First-principles data

*CH2CHCH2 → *CH2CHCH + *H over Ir(100) was studied in harmonic transition-state theory on rev-vdW-DF2 (remark: this method missed its lab check on barriers), where its 200 °C forward rate constant, log10(k/s⁻¹) equals 10.9, its 300 °C forward rate constant, log10(k/s⁻¹) equals 11.3, its 400 °C forward rate constant, log10(k/s⁻¹) equals 11.6 and its log10 of the reverse reaction rate per site in s⁻¹ at unit coverages and 300 °C equals 6.8.
Within harmonic transition-state theory on optB88-vdW//rev-vdW-DF2, the reaction Mo(acac)3* + O* → Mo(acac)2* + CH3C(O)2CHC(CH3)O* on Mo(110) precovered with 6.8 O per nm² (1.75 nm² cell, acac: acetylacetonate) (remark: the same calculation in rev-vdW-DF2 missed its lab check on clean surfaces' barriers; a lower path, on which other bonds change too, may exist; may be too fast, as any rise to the separated fragments isn't counted) is found to have a log10 of the site-normalized forward rate constant in s⁻¹ at unit coverages, 200 °C of -5.9, a log10 of the site-normalized forward rate constant in s⁻¹ at unit coverages, 300 °C of -2.6 and a log10 of the site-normalized forward rate constant in s⁻¹ at unit coverages, 400 °C of -0.2.
the dissociation of adsorbed SiCl into adsorbed Cl and Si on Rh(100) was studied in harmonic transition-state theory on rev-vdW-DF2 (remark: this method missed its lab check on barriers), where its 200 °C forward rate constant, log10(k/s⁻¹) equals 4.5, its 300 °C forward rate constant, log10(k/s⁻¹) equals 5.9, its 400 °C forward rate constant, log10(k/s⁻¹) equals 6.9 and its log10 of the reverse reaction rate per site in s⁻¹ at unit coverages and 300 °C equals 4.0.
the reaction Co(acac)* + H* → Co* + Hacac* on Co/Si-terminated CoSi2(110) (Hacac: acetylacetone (enol), acac: acetylacetonate) was studied in harmonic transition-state theory on optB88-vdW//rev-vdW-DF2 (remark: the same calculation in rev-vdW-DF2 missed its lab check on barriers; the saddle is only one stage's, and another may be higher; DFT didn't follow the whole path), where its log10 of the site-normalized forward rate constant in s⁻¹ at unit coverages, 200 °C equals -2.5, its log10 of the site-normalized forward rate constant in s⁻¹ at unit coverages, 300 °C equals 0.3, its log10 of the site-normalized forward rate constant in s⁻¹ at unit coverages, 400 °C equals 2.2 and its log10 of the reverse reaction rate per site in s⁻¹ at unit coverages and 300 °C equals -0.8.